Computed values

r2SCAN+rVV10 run on bare (110) face of tungsten, reaction Mo(C6H6)2 → Mo(C6H6)* + C6H6* at a full inhibitor layer of butanethiol (bound by BuSH → C4H9* + S* + ½ H2; 2.7 per nm²), slab cell with a surface area of 1.48 nm² (remark: not checked against measurements; a structure isn't fully relaxed; from a constrained structure, not a true saddle; the inhibitors move aside, over an unknown barrier) finished: energy of the transition state with respect to the separated reactants = 1.31 eV, ETS(inhibited) − ETS(uninhibited), each at its best site = 5.01 eV
ωB97M-V//r2SCAN+rVV10 run on a-SiO2 slab with 4.1 surface OH per nm², reaction O-H* + AlCl3 → O-AlCl2* + HCl at a full inhibitor layer of (dimethylamino)trimethylsilane (bound by SiMe3(NMe2) + H* → SiC3H9* + C2H7N; 2.8 per nm²), slab cell with a surface area of 1.45 nm² (remark: not checked against measurements; one patch of a glass that a learned potential made; the slab has a lower form) finished: energy of the transition state with respect to the separated reactants = 0.32 eV, ETS − EIS, with the adsorbed state as initial state (IS) = 1.19 eV, ETS(inhibited) − ETS(uninhibited), each at its best site = 1.37 eV, reaction energy between isolated reactants and isolated products = -0.61 eV
r2SCAN+rVV10 run on bare (0001) face of ruthenium, reaction Hf(NMe2)4 → C8H23HfN4* + H* (by C-H scission; Hf(NMe2)4 = tetrakis(dimethylamido)hafnium) at a full inhibitor layer of benzenethiol (bound by PhSH → C6H5* + S* + ½ H2; 1.9 per nm²), less one molecule per cell,, slab cell with a surface area of 1.57 nm² (remark: not checked against measurements) finished: energy of the transition state with respect to the separated reactants = -1.30 eV, ETS − EIS, with the adsorbed state as initial state (IS) = 0.50 eV, ETS(inhibited) − ETS(uninhibited), each at its best site = 2.28 eV, reaction energy from the separated reactants to the adsorbed products = -2.28 eV
HSE06-D3(BJ)//r2SCAN+rVV10 run on a-HfO2 slab with 6.7 surface OH per nm², reaction [C5HF6O2]* + HfCp(NMe2)3 → NMe2* + [C5HF6O2]Hf(C5H5)(NMe2)2* (HfCp(NMe2)3 = (cyclopentadienyl)tris(dimethylamido)hafnium) at a full inhibitor layer of hexafluoroacetylacetone (enol) (bound by Hhfac + OH* → C5HO2F6* + H2O; 2.5 per nm²), slab cell with a surface area of 1.19 nm² (remark: not checked against measurements; from a constrained structure, not a true saddle; one patch of a glass that a learned potential made) finished: energy of the transition state with respect to the separated reactants = 4.03 eV, ETS − EIS, with the adsorbed state as initial state (IS) = 4.65 eV